Crystal; Space group; System; Theory; Volume [Å³/atom]
BiIn4Sb3; P-43m; uniaxially strained by +0.8% along [001]; DFT-r2SCAN; 36.1